Computed values

According to HSE06, the (10-10) facet of AlSiO3 (P-31m, #162) (16.4 Å thick film) has an ionization energy of 6.71 eV. According to rMS-RPBEl, a film, in (11-20) orientation, of SrGeF (thickness: approx. 8 Å, indexing: ordered cell, substitution: Si for outermost Ge) has an ionization energy of 3.08 eV. At the r2SCAN level, the (11-20) facet of ordered Cd0.25Hg0.75Te (R3m, #160) (11.5 Å thick film) shows an ionization energy of 5.16 eV. At the r2SCAN level, the (0 1 0) facet of La2S3 (lanthanum sesquisulfide) (C2/m, #12) (12.6 Å thick film) shows an ionization energy of 5.20 eV.